GaB2P2Sb (P3m1) / LDA / formation energy from the elements 0.02 eV atom⁻¹
W3N (P6322) / r2SCAN / formation energy from the elements -0.04 eV atom⁻¹
CdPb2SSe2 (I4mm) / LAK (remark: doubtful: it includes the strain energy of another functional's geometry) / formation energy from the elements -0.69 eV atom⁻¹
IrBaF6 (R-3m) / revTPSS (remark: doubtful: it includes the strain energy of another functional's geometry) / formation energy from the elements -2.38 eV atom⁻¹
Pt2RuSc3 (P4/mmm) / PBEsol / formation energy from the elements -1.04 eV atom⁻¹
SrNiCuSi (P63mc) / WC (remark: doubtful: it includes the strain energy of another functional's geometry) / formation energy from the elements -0.41 eV atom⁻¹
GaAgSc (P-6m2) / HSE06 / formation energy from the elements -0.48 eV atom⁻¹
Na2FrAsS4 (I-42m) / r2SCAN / formation energy from the elements -0.96 eV atom⁻¹
ordered Mg0.2Zn0.8S0.2Te0.8 (I-4) / r2SCAN+D3(BJ) / formation energy from the elements -0.69 eV atom⁻¹
SnPb4STe4 (R3m) / PET-OMAD-S (machine-learned potential) / formation energy from the elements -0.38 eV atom⁻¹
Ag2AlGaS4 (I-4) / SevenNet-l3i5 (machine-learned potential) / formation energy from the elements -0.64 eV atom⁻¹
Y3Sb2Se (P-3m1) / SCAN / formation energy from the elements -1.54 eV atom⁻¹
NbTa2CN2 (Cm) / LDA (remark: doubtful: it includes the strain energy of another functional's geometry) / formation energy from the elements -1.33 eV atom⁻¹
TiGe2C3 (P63mc) / PET-MAD-S 1.6+D3(BJ) (machine-learned potential) / formation energy from the elements 0.18 eV atom⁻¹
ordered Mg0.75Cd0.125Zn0.125O (P4/mmm) / PBEsol / formation energy from the elements -2.33 eV atom⁻¹
ordered Zr3Se0.5S1.5 (Amm2) / LDA (remark: doubtful: it includes the strain energy of another functional's geometry) / formation energy from the elements -1.36 eV atom⁻¹